DFT results

B3LYP-D4/C-PCM predicts that the second transition state for H<sub>3</sub>PO<sub>4</sub>-assisted hydrolysis of the Si–O bond in the SiO<sub>2</sub> cluster model SiF<sub>3</sub>-OSiF<sub>3</sub> in aqueous solution (3 further explicit waters, etchant at 1 mol/L, associative path; at this point: 2 H transfers) has a length of the Si–O bond to the leaving group of 1.676 angstrom and a modulus of the imaginary frequency ω<sub>i</sub> of 548 cm^-1.

r2SCAN ΔSCF predicts that an O atom (neighbours Zn at 1.89 Å (which has 4 O), Zn at 1.94 Å (3 O), In at 2.05 Å (4 O); 2.42 Å from the defect) at an O vacancy holding one H (charge +1; as H on metal; the missing O was bonded to 2 In and 2 Zn; nearest metals Zn at 1.9 Å, Zn at 1.9 Å, In at 2.1 Å, In at 2.5 Å and Zn at 3.7 Å) in amorphous In-Ga-Zn oxide (In:Ga:Zn = 3:1:1) (remark: not checked against measurements; a learned potential made the glass; without the cell's charged background, about 0.2 eV higher per unit of positive charge) has an O 1s BE shift vs. mean O BE of the defect-free film of -0.28 eV.

DD-r2SCAN + one-dimensional multiphonon theory with HSE06 coupling predicts that P on C's site next to a vacancy of C in 4H-SiC (space group P63mc) (on the hexagonal site of C and the quasi-cubic site of C, net spin 1 μB at charge +2 and 0 μB at charge +1, in a metastable form at charge +2) (remark: from an extrapolated curve; other routes probably dominate; such values missed their lab check badly, and real capture can be far faster) has an electron capture cross-section σ<sub>n</sub> at room temperature via direct multiphonon emission, defect charge q = +2 before capture of 1.6e-23 cm².

r2SCAN predicts that CuZn (space group Pm-3m) (under uniaxial tension along [111], all other stress components relaxed) (remark: past the first instability in r2SCAN) has an interatomic distance of the most elongated Cu-Zn neighbor pair at 5% strain in tension of 2.654 angstrom, an interatomic distance of the most elongated Cu-Zn neighbor pair at 7.5% strain in tension of 2.718 angstrom, an interatomic distance of the most elongated Cu-Zn neighbor pair at 10% strain in tension of 2.781 angstrom, an interatomic distance of the most elongated Cu-Zn neighbor pair at 12.5% strain in tension of 2.844 angstrom, an interatomic distance of the most elongated Cu-Zn neighbor pair at 15% strain in tension of 2.907 angstrom and an interatomic distance of the most elongated Cu-Zn neighbor pair at 17.5% strain in tension of 2.970 angstrom.

PBEsol (partly with r2SCAN force constants) + T-matrix predicts that La<sub>B</sub> in c-BN (defect charge of +2) (remark: not checked against measurements; the defect's scattering is probably a little low; a charged defect's resonance can depend on the cell's size; from a small supercell, whose images affect the defect strongly) has a lowest resonant phonon-scattering frequency, sharp or broad, from the scattering phase shifts of 4.7 THz.

HSE06 ΔSCF on r2SCAN+rVV10 geometries predicts that a surface O atom (bonded to Si, and to Ni of the adsorbate; accepting an H bond from O; level with the adsorbate-free surface's top heavy atom) beside the adsorbed product of the step O-Ni(C5H5)* + H2S → O-Ni(SH)* + CpH (earlier: NiCp2 binds at O-H and loses Cp as CpH) on α-cristobalite SiO2(101) with 4.9 single silanols per nm² (coverage 0.61 per nm²) (remark: its lab check passed, but had no case like this; the product may have lower forms) has a binding energy E<sub>b</sub> of the oxygen 1s level with respect to the vacuum level of the surface without adsorbates (calibrated to one measured line) of 536.74 eV and an O 1s chemical shift referenced to the substrate's own O 1s line of -1.21 eV.

LAK on r2SCAN geometries predicts that SiGe (F-43m) at a substitutional Be doping level of 3.7×10²⁰ cm⁻³ (Ge-site dopant fraction x = 1.56%) (ordered alloy, neutral dopants in a periodic supercell, undoped r2SCAN lattice parameters, without SOC) (remark: the same calculation in HSE06 missed its lab check) has a calculated bandgap shift of the undoped host with the same number of holes and a uniform compensating background of 0.015 eV, a hole optical effective mass (undoped host, same hole concentration, jellium background) of 0.335 m₀ and an unscreened Drude plasma frequency of the pure host with equivalent jellium-compensated hole doping of 1.74 eV.

r2SCAN gives the B<sub>Mg</sub>-Ti<sub>Mg</sub> associate in MgO (charge +3, atom: O with 1 Ti at 1.92 Å and 4 Mg at 2.07 to 2.20 Å, 1.9 Å from the defect) a ground-state Bader charge of O of -1.44 e and a Bader charge difference Δq of O (defective minus pristine crystal) of 0.23 e.

PBEsol gives (100) cleavage through a layer of interstitial H in Fe (space group Im-3m) (1 H per 4 primitive in-plane unit cells (planar density 3.22 × 10¹⁴ cm⁻²), electrically neutral cell, fracture plane between layers initially 1.39 Å apart) an unrelaxed E<sub>sep</sub> (opening δ = 2.2 Å) of 5.272 J/m^2 and a decohesion energy for complete rigid separation of 5.955 J/m^2.

r2SCAN molecular dynamics gives one impact of a neutral 25 eV Kr atom on bare monoclinic HfO2(-111) (incident along the normal, aimed at a point 0.1 Å from the highest Hf atom, on a line that passes 1.69 Å from O at the top and 0.10 Å from Hf 0.9 Å below the top, slab at 0 K) (remark: not checked against measurements; one trajectory, not a mean) a polar exit angle θ<sub>f</sub> of scattered Kr, measured from the normal of 16 degrees and a θ<sub>scat</sub> of reflected Kr (measured from the incident direction) of 164 degrees.

rev-vdW-DF2 gives HCN on Al/Ru-terminated RuAl(110) a change in zero-point energy upon adsorption of 0.06 eV, a net Bader charge of the adsorbate of -1.34 e, a work function change upon adsorption at one adsorbate per 1.01 nm² of -0.14 eV and a highest harmonic vibrational frequency of the adsorbate of 3004 cm^-1.

RPBE//rev-vdW-DF2 gives CH3NHC adsorbed on Co/Si-terminated CoSi2(110) (remark: the same calculation in rev-vdW-DF2 missed its lab check) a formation energy taking CH<sub>4</sub>(g), NH<sub>3</sub>(g) and H<sub>2</sub>(g) as reference states of 3.01 eV.

LAK on r2SCAN geometries predicts that a Ga atom (bonded to 4 O; 2.36 Å from the defect) at interstitial H (charge -1; as a hydroxyl; nearest metals Ga at 2.4 Å, In at 2.4 Å, In at 2.5 Å, In at 2.7 Å and In at 3.5 Å) in amorphous ternary oxide containing indium and gallium in a mole ratio of 3 to 1 (remark: such values missed their lab check; a learned potential made the glass; metals trap two of the electrons, and in HSE06 such forms are almost never as stable as charge +1; includes a lasting rearrangement of the glass) has a ⁷¹Ga quadrupolar coupling constant C_Q of 25.3 MHz.

r2SCAN+rVV10 gives a gain peak (mostly the C-H stretch of CH3 bonded to N; the higher in wavenumber of 2 such) in the infrared difference spectrum (after less before, reacting groups only, field normal to the surface, 20 cm-1 line width) of the step SiMe3(NMe2) → SiMe3* + NMe2* on (2×1)-O on Mo(110), 0.5 ML, threefold hollow adsorption (1.1 nm² surface cell) (remark: not checked against measurements; the product may have lower forms) an IR intensity gain per cell, expressed as a single line of equal peak height of 16 km/mol.

harmonic transition-state theory on r2SCAN+rVV10//rev-vdW-DF2 gives the reaction Ru(PhEt)(chd)* → Ru(PhEt)* + chd* on Ru(10-15) precovered with 5.9 CO per nm² (1.69 nm² cell, PhEt: ethylbenzene, chd: 1,3-cyclohexadiene) (remark: the same calculation in rev-vdW-DF2 missed its lab check on clean surfaces' barriers; the barrier may be far too high, as the path may not begin at the reactant's lowest pose; the barrier may be far too high, as the top wasn't joined to the reactant; no saddle, as the path falls straight to the products; may be too fast, as any rise to the separated fragments isn't counted) a log10 of the probability of reaction per impinging gas molecule at 300 °C, provided the layer does not block it of 0.0.

r2SCAN gives the Fe<sub>Ga</sub>-V<sub>Ga</sub> associate in GaN (spin state with total moment 3 μB for defect charge +1 and 2 μB for defect charge 0) (remark: the spin is unsure; may be a broken-symmetry spin state; such values missed their lab check) a photoluminescence linewidth at 0 K for recombination of a conduction-band electron with the defect in charge state +1 of 0.31 eV.

r2SCAN on HSE06 geometries predicts that Mg<sub>Al</sub> in θ-Al<sub>2</sub>O<sub>3</sub> (charge +1, spin 1, on the Al site with 6 O at a mean 1.93 Å, about Cs symmetry, nucleus: Mg with 6 O at 1.94 to 2.12 Å, part of the defect, 2.11 Å from the atom with the most spin) (remark: the isotropic part lacks core polarization) has a ²⁵Mg isotropic hyperfine coupling constant of 1.60 MHz and a ²⁵Mg axial hyperfine parameter b (A∥ = a + 2b) of 0.07 MHz.

RPBE//rev-vdW-DF2 predicts that the reaction Si2H6* → SiH3SiH2* + H* on Ni/Si-terminated NiSi(111) precovered with 1.9 Me-amd per nm² (1.54 nm² cell, Me-amd: N,N'-dimethylacetamidinate) (remark: an adsorbed state may be short-lived; the layer rearranges into a higher form than its reference, and a lower one may exist; the search may have missed a lower arrangement of the layer; getting through the layer probably has a higher barrier; the reactant is unbound in this method, so this means little) has an activation barrier relative to the adsorbed reactant of 0.26 eV.

PBEsol gives the band of the C-H stretch of CH bonded to two C and Hf (5 modes per cell) at the reacting site after the step HfCp(NMe2)3 → Hf(C5H5)(NMe2)2* + NMe2* on clean Si(100)-p(2×2) with buckled dimers (1.2 nm² surface cell) (remark: the product may have lower forms) an average length of the bonds undergoing the stretching vibration of 1.094 angstrom.

r2SCAN+rVV10 predicts that the reaction SiH2(g) + H* → SiH3* (insertion in a surface bond) at a surface N atom on H-covered InN(000-1) (H on three top atoms in four, 1.30 nm² cell) (remark: not checked against measurements; a higher saddle may lie on the way; a lower path may exist) has an activation energy with respect to the adsorbed reactant of 3.56 eV and a ΔE‡_rev of 3.17 eV.

r2SCAN ΔSCF on r2SCAN+rVV10 geometries predicts that a surface Si atom (bonded to Si and Ge, and to F and N of the adsorbate; 0.4 Å below the adsorbate-free surface's top heavy atom) beside reacted NF3 (split into FN (on Ge and Si), F (on Si) and F (on Ge)) on (100)-oriented Si<sub>0.5</sub>Ge<sub>0.5</sub> with a bare surface (tilted dimers, p(2×2) superstructure) (adsorbed at a surface density of 0.82 × 10¹⁴ per cm²) (remark: one random arrangement of the alloy; other products may be lower) has a binding energy E<sub>b</sub> of the silicon 2p3/2 level with respect to the vacuum level of the surface without adsorbates (calibrated to one measured line) of 105.51 eV, a Si 2p3/2 chemical shift referenced to the substrate's own Si 2p3/2 line of 1.30 eV, a Si 2p3/2 core-level shift excluding final-state screening, relative to the same line of the substrate of 0.59 eV and a Si 2p3/2 XPS shift due to final-state effects, measured from the substrate's own peak of 0.71 eV.

r2SCAN gives an O atom (neighbours Ga at 1.93 Å (which has 4 O), Zn at 2.02 Å (4 O), Zn at 2.02 Å (4 O), In at 2.11 Å (4 O); 3.98 Å from the defect) at an O vacancy (charge 0; the missing O was bonded to 1 In, 2 Ga and 1 Zn; nearest metals In at 1.6 Å, Ga at 2.0 Å, Zn at 2.1 Å, Ga at 2.2 Å and Zn at 3.6 Å) in a-InGaZnO (In:Ga:Zn = 1:3:2) (remark: not checked against measurements; a learned potential made the glass; with the core hole its sign may differ) an initial-state O 1s core-level binding energy shift relative to the O average in the defect-free film of 0.41 eV and an initial-state O 1s core-level binding energy shift relative to the same atom in the defect-free structure of 0.44 eV.

r2SCAN+rVV10 predicts that bixbyite Y<sub>2</sub>O<sub>3</sub>(111) with 4.6 O nm⁻² substituted by S, starting from the clean surface (1.94 nm² supercell) (remark: a rebuilt layer, which a real surface needn't reach) has a HOMO level of the slab's upper half relative to vacuum of -6.66 eV and a LUMO energy of the top half of the slab with respect to the vacuum level of -3.46 eV.

LAK on r2SCAN geometries gives a Ga atom (neighbours O at 1.83, 1.84 and 1.86 Å; H at 1.63 Å; nearest metal Ga at 2.84 Å; 1.63 Å from the defect) at an O vacancy holding one H (charge +1; as H on metal; the missing O was bonded to 2 In and 2 Ga; nearest metals Ga at 1.9 Å, In at 2.1 Å, In at 2.3 Å, Ga at 2.5 Å and Ga at 3.7 Å) in amorphous In-Ga oxide (In:Ga = 1:2) (remark: such values missed their lab check; a learned potential made the glass; the structure isn't a minimum in HSE06) a ⁷¹Ga quadrupolar coupling constant C_Q of 23.1 MHz and a quadrupolar asymmetry parameter η<sub>Q</sub> of 0.51.